Calculated properties

RPBE//rev-vdW-DF2 predicts that adsorbed MoO2F2 on Mo(110) with preadsorbed NH at 10.7 per nm² (surface cell area 1.12 nm²) (remark: the same calculation in rev-vdW-DF2 missed its lab check on clean surfaces; the layer rearranges into a higher form than its reference, and a lower one may exist; it may split as it lands) has a change in adsorption energy from the clean surface (positive if weaker) of 1.69 eV.
PBEsol gives Ca grain-boundary diffusion in fcc Rh along the Σ5 (210)[001] symmetric tilt boundary (remark: the same calculation in r2SCAN missed its lab check) a segregation energy from its most stable site in bulk Rh (negative if bound) of -1.93 eV.
RPBE ΔSCF on r2SCAN+rVV10 geometries gives a C atom (bonded to O and Mo, and to 3 Ta of the surface; one of 4 alike) of intact adsorbed Mo(CO)6 on bare (110)-oriented tantalum surface (coverage 0.81 × 10¹⁴ cm⁻²) (remark: its lab check passed, but had no case like this) a core-level C 1s binding energy (from the Fermi level, calibrated to one measured line) of 284.27 eV.
DD-PBE0 on HSE06 geometries predicts that Al_Si in zirconium(IV) silicate (ZrSiO4) (space group I41/amd) (charge +1, spin 1, about C2 symmetry, nucleus: Zr with 8 O at 2.06 to 2.30 Å, 2.22 Å from the atom with the most spin, mean of 2 alike) (remark: a lower, rearranged state exists; the isotropic part lacks core polarization) has an axial ⁹¹Zr hyperfine coupling b (A∥ = a + 2b) of 0.25 MHz.
r2SCAN + one-dimensional multiphonon theory with HSE06 coupling gives a N_O-Sn_Ga pair in indium gallium zinc oxide (InGaZnO4) (space group P2/m) (ordered-cation cell, O site, neighbours 2 Ga + 2 Zn, d_avg = 2.03 Å, M = 1 μB (q = +1), M = 0 μB (q = 0), metastable at q = 0) (remark: depends on where the coupling is taken; such values missed their lab check badly, and real capture can be far faster) a direct multiphonon capture cross-section at 300 K (hole capture at charge 0) of 1.8e-14 cm².
DD-r2SCAN predicts that an As_Ge-C_Ge pair in diamond-cubic germanium (space group Fd-3m) (total magnetization (μB): 1 for q = 0, 0 for q = -1) (remark: the pair isn't bound at some charges; such values missed their lab check) has an emission width at 0 K (hole capture at charge -1) of 0.13 eV.
G0W0@ωB97X-D3(BJ)//ωB97X-D3(BJ) gives gaseous CHClI (name: chloroiodomethyl radical) (remark: not checked against measurements) a binding energy of occupied level 7 (counted from the highest, with levels of like energy grouped) of 14.4 eV, a binding energy of occupied level 8 (counted from the highest, with levels of like energy grouped) of 15.9 eV, a binding energy of occupied level 9 (counted from the highest, with levels of like energy grouped) of 16.1 eV, a binding energy of occupied level 10 (counted from the highest, with levels of like energy grouped) of 19.6 eV, a binding energy of occupied level 11 (counted from the highest, with levels of like energy grouped) of 20.2 eV and a binding energy of occupied level 12 (counted from the highest, with levels of like energy grouped) of 22.7 eV.
r2SCAN on HSE06 geometries gives Y_Hf in polar orthorhombic hafnium dioxide (space group Pca21) (charge +1, spin 1, about C1 symmetry, nucleus: O with 3 Hf at 2.06 to 2.30 Å and 1 O at 2.32 Å, 2.81 Å from the atom with the most spin) (remark: a lower, rearranged state exists; the defect's images may have set the spin's place; the electron may be partly the host's own) a quadrupole coupling eQVzz/h of ¹⁷O of -5.76 MHz and a net spin on the atom (in its Voronoi cell) of 0.361 electrons.
HSE06 gives a F_C-Sc_Si pair in 4H-carborundum (4H polytype, charge -1, spin 1/2, on the hexagonal site of Si and the quasi-cubic site of C, about Cs symmetry, nucleus: C with 4 Si at 1.88 to 1.89 Å, 6.36 Å from the atom with the most spin, mean of 2 alike) a principal ¹³C hyperfine value (smallest in size) of 11.5 MHz, a principal ¹³C hyperfine value (middle in size) of 11.6 MHz, a principal ¹³C hyperfine value (largest in size) of 14.2 MHz and a core-polarization part of the isotropic ¹³C hyperfine coupling of -0.58 MHz.
HSE06 gives Fe on Ga's site next to In on Ga's site in beta-Ga2O3 (space group C2/m) (charge +1, spin 2, on the Ga site with 6 O at a mean 2.00 Å and the Ga site with 6 O at a mean 2.00 Å, about C1 symmetry, nucleus: O with 1 Fe at 1.82 Å, 1 Ga at 1.89 Å and 1 In at 2.17 Å, 1.82 Å from the atom with the most spin) (remark: the ground state is unsure) a principal ¹⁷O hyperfine value (smallest in size) of 1.86 MHz, a principal ¹⁷O hyperfine value (middle in size) of -9.37 MHz, a principal ¹⁷O hyperfine value (largest in size) of -14.3 MHz and a core-polarization part of the isotropic ¹⁷O hyperfine coupling of 0.94 MHz.
ωB97X-D3(BJ) predicts that gaseous Hf(CF3)(NMe2)3 (name: tris(dimethylamido)(trifluoromethyl)hafnium) has a Hirshfeld charge on the Hf atom of 0.66 e, a Hirshfeld charge on the trifluoromethyl ligand of -0.33 e and a Hirshfeld charge on each dimethylamido ligand of -0.11 e.
a collision-limit estimate on r2SCAN-D4//PBE0-D3(BJ) predicts that the gas-phase reaction Cr(CO)5(PF3) → Cr(CO)5 + PF3 (remark: not checked against measurements) has a log10 of an upper bound on the high-pressure rate constant in s⁻¹ (200 °C) of 0.0, a log10 of an upper bound on the high-pressure rate constant in s⁻¹ (300 °C) of 3.3 and a log10 of an upper bound on the high-pressure rate constant in s⁻¹ (400 °C) of 5.7.
r2SCAN+rVV10 gives Li/Ta co-substituted wurtzite GaN with cation-site fractions of 16.7% Li and 16.7% Ta (fully relaxed, single Ga32Li8Ta8N48 SQS) (remark: this method missed its lab check) an optical permittivity perpendicular to c of 6.24 and an optical permittivity along c of 6.64.
LDA on r2SCAN+rVV10 geometries predicts that a (0001) slab of GaN in the wurtzite structure between the IrO2 faces of shorted SrIrO3(001) electrodes (8-cation-layer film, cubic perovskite SrIrO3 coherently strained to the film, monodomain) (remark: the same calculation in r2SCAN+rVV10 missed its lab check; an electrode reconstructed; an interface reacted; sensitive to spin; includes any change in the interface's bonding) has a change in the electron barrier on polarization switching (pointing away from the electrode minus toward it) of 0.18 eV.
PBEsol predicts that the band of the scissor of AsH2 bonded to Si (one mode per cell) at the reacting site after the step AsH3(g) → AsH2* + H* (at the two atoms of one dimer (bare Si and bare Sn)) on pristine Si(001)(2×1) (cell area 2.4 nm²) (remark: not checked against measurements; the product may have lower forms) has an infrared intensity (per cell, field normal to the surface) of 0.1 km/mol.
transition-state theory on rev-vdW-DF2//r2SCAN+rVV10 gives the etch step (*NH)(*O)2SiF + HF(g) + HF(g) → (*NH)(*O)SiF2 + *OH + HF(g) (HF breaking the Si-O back bond, with a second HF as the proton's relay; NH in place of one of the site's O neighbours) on α-cristobalite SiO2(101) slab terminated by 4.9 single Si–OH groups per nm² of surface (1.63 nm² surface cell) (remark: r2SCAN+rVV10 missed its lab check on barriers; a higher saddle may lie on the way) a log10 of the rate constant of crossing the barrier in s⁻¹ (from the adsorbed state, 25 °C) of -12.1 and a log10 of the rate constant of crossing the barrier in s⁻¹ (from the adsorbed state, 250 °C) of -1.9.
r2SCAN predicts that an O atom (bonded to 1 Ga and 2 Zn; 3.08 Å from the defect) at an O vacancy holding one H (charge +1; as H on metal; the missing O was bonded to 2 Ga and 1 Zn; nearest metals Ga at 1.9 Å, Zn at 2.0 Å, Ga at 2.5 Å, Ga at 2.5 Å and Zn at 3.5 Å) in amorphous Ga-Zn oxide (Ga:Zn = 2:1) (remark: such values missed their lab check; a learned potential made the glass; includes a lasting rearrangement of the glass) has a quadrupole coupling C_Q of ¹⁷O of 4.01 MHz and a field-gradient asymmetry η of 0.58.
HSE06 gives a Re dopant on a Sn site in rutile SnO2 (space group P42/mnm) (charge +2, spin 1/2, about D2h symmetry, nucleus: O with 3 Sn at 2.06 to 2.07 Å, 3.61 Å from the atom with the most spin, mean of 4 alike) an isotropic ¹⁷O hyperfine coupling a of -0.98 MHz, an axial ¹⁷O hyperfine coupling b (A∥ = a + 2b) of -0.30 MHz, a quadrupole coupling eQVzz/h of ¹⁷O of 6.72 MHz, a field-gradient asymmetry η of 0.07 and a net spin on the atom (in its Voronoi cell) of 0.001 electrons.
RPBE//rev-vdW-DF2 predicts that the reaction Co(iPr-amd)2* → Co(iPr-amd)* + iPr-amd* on Co/Si-terminated CoSi(100) precovered with 1.9 N(CH3)2 per nm² (1.56 nm² cell, iPr-amd: N,N'-diisopropylacetamidinate) (remark: the barrier may be far too high, as the path may not begin at the reactant's lowest pose; the surface itself rearranges; the layer rearranges into a higher form than its reference, and a lower one may exist; the clean surface was searched harder than the layer; only an estimate, as no saddle converged; may be bound too weakly, as this method favours another spin; the clean surface's value is doubtful; it binds differently on the clean surface) has an energy of the transition state less that on the clean surface, both relative to the gas of 5.02 eV.
ωB97M-V//ωB97X-D3(BJ) gives the gas-phase dissociation NbF4(OiPr)⁺ → NbF3(OiPr)⁺ + F (remark: not checked against measurements; the ion is at best metastable) a dissociation energy at 0 K of 2.10 eV.
a mean-field microkinetic model on rev-vdW-DF2 (worse than guessing on published processes) predicts that thermal ALD of Cu on Cu(111) from [Cu(iPr-amd)]2, then N2O (doses: 10 Pa for 2 s then 100 Pa for 10 s, with 5 s purges, iPr-amd: N,N'-diisopropylacetamidinate) (remark: this model missed its lab check; the precursor already loosens a ligand as it lands; the model has no sink for the precursor's carbon, so any that stays limits growth; saturation is unsure, as dense layers rebuild the surface; no growth of Cu, with solid C favoured; that may be false, as this functional puts deposition too far uphill) has a net Cu growth per cycle (100 °C) of 0.064 atoms/nm².
LAK with a full core hole on r2SCAN geometries predicts that an O atom (neighbours Ga at 1.88 Å (which has 4 O), Ga at 2.08 Å (6 O), In at 2.25 Å (6 O), In at 2.40 Å (6 O)) in In-Ga-O in the amorphous phase (In:Ga at. ratio 1:5) (no defects, quench #2, broadening = 1 eV, energy calibrated to expt. ZnO peak) (remark: such values missed their lab check; a learned potential made the glass) has an onset of the O K-edge absorption (where the cross-section reaches 0.25 Mb) of 532.12 eV, a centroid of the O K-edge absorption (over 528 to 548 eV) of 538.36 eV, a peak energy of the O K-edge absorption (1st of 3 peaks) of 534.0 eV, a peak energy of the O K-edge absorption (2nd of 3 peaks) of 538.3 eV and a peak energy of the O K-edge absorption (3rd of 3 peaks) of 540.4 eV.
DD-PBE0 gives N on O's site in amorphous Ga-Zn oxide (Ga:Zn = 1:1) (at an O site originally bonded to Ga at 1.85 Å, Ga at 1.89 Å, Zn at 1.97 Å) (remark: a learned potential made the glass; not checked against measurements, and a related check on crystals missed; a single hole may be bound too weakly; one site in one model) a transition level below conduction band (+1/0) of 2.27 eV and a transition level above valence band (+1/0) of 1.83 eV.
r2SCAN predicts that a Ga atom (bonded to 4 O; to 5 O without the defect; 2.43 Å from the defect) at an O vacancy (charge +2; the missing O was bonded to 1 In, 2 Ga and 1 Zn; nearest metals In at 2.0 Å, Ga at 2.3 Å, Zn at 2.4 Å, Ga at 2.4 Å and In at 2.7 Å) in amorphous In-Ga-Zn oxide (In:Ga:Zn = 1:3:2) (remark: not checked against measurements; a learned potential made the glass; includes a lasting rearrangement of the glass; without the cell's charged background, about 0.2 eV higher per unit of positive charge; with the core hole its sign may differ) has an initial-state Ga 1s binding-energy shift (relative to its element's mean in the defect-free film) of 0.20 eV and an initial-state Ga 1s binding-energy shift (relative to the same atom without the defect) of 0.26 eV.
TASK on r2SCAN geometries gives MgZnO2 (Pmc21) with Ce on 3.12% of the Mg sites (6.6×10²⁰ cm⁻³) (ordered alloy, periodic array of neutral dopants, at the undoped r2SCAN lattice, no spin-orbit coupling) (remark: not checked against measurements) a magnetic moment per dopant of 1.04 μB, a magnetic moment on Ce of 0.96 μB and a magnetic moment on Ce's neighbors of -0.05 μB.
r2SCAN+rVV10//rev-vdW-DF2 gives CHCCHCHCHC adsorbed on Al/Ru-terminated RuAl(110) (remark: the same calculation in rev-vdW-DF2 missed its lab check; the slab's lower magnetic state isn't used) a formation energy (against CH4(g) and H2(g)) of 6.20 eV.
PBEsol predicts that C substituting for Si at the coincidence interface of tetragonal MoSi2(110) with N-terminated TiN(111) (Γ = 1/0.71 atoms/nm², 4:9 interface supercell, twisted by 0.1°, TiN lattice strained 0.9% and 0.6%) (remark: the same calculation in r2SCAN missed its lab check; an idealized interface, with no sites tried inside the TiN; the fracture surfaces are metastable) has a Rice-Wang change in the work of separation per solute atom (negative if embrittling) (solute on the TiN fracture surface) of -0.66 eV.
PBE0-D3(BJ)//ωB97X-D3(BJ) predicts that the gas-phase ligand exchange Ni(CH2CHCH2)Cp + SiF4 → NiCpF + SiF3CH2CHCH2 (remark: not checked against measurements) has a transition-state enthalpy at 298 K (relative to the separated reactants, triplet path, step 1 of 2) of 91.2 kJ/mol.
optB88-vdW on rev-vdW-DF2 geometries gives an ordered monolayer of the amine C8H19N (R-NH2 → RNH2*, R = octyl) on bare (111)-oriented platinum surface (areal density 3.75 nm⁻², 1-molecule supercell) (remark: this kind of calculation missed its lab check; such changes were mostly too negative; noisy by about 0.05 eV) a change in work function on coating of -3.15 eV.
LAK on r2SCAN geometries predicts that an O atom (bonded to 3 Ga at 1.88 to 1.89 Å) (the higher in coupling of 2 such) in Ga-Zn-O in the amorphous phase (Ga:Zn at. ratio 5:1) (defect-free quenched configuration #6) (remark: such values missed their lab check; a learned potential made the glass) has a quadrupole coupling C_Q of ¹⁷O of 5.48 MHz.
r2SCAN on HSE06 geometries gives a Mg_Ga-P_N pair in wurtzite gallium mononitride (space group P63mc) (charge 0, spin 1/2, about C3v symmetry, nucleus: Mg with 3 N at 1.99 Å and 1 P at 2.49 Å, part of the defect, 2.49 Å from the atom with the most spin) a quadrupole coupling eQVzz/h of ²⁵Mg of 22.3 MHz and a net spin on the atom (in its Voronoi cell) of 0.048 electrons.
BEEF-vdW on rev-vdW-DF2 geometries predicts that an ordered monolayer of the amine C4H11N (R-NH2 → RNH2*, R = butyl) on bare (111)-oriented palladium surface (areal density 3.81 nm⁻², 1-molecule supercell) (remark: this kind of calculation missed its lab check; r2SCAN+rVV10's magnetism here may be an artefact; such changes were mostly too negative) has a change in work function on coating of -2.63 eV.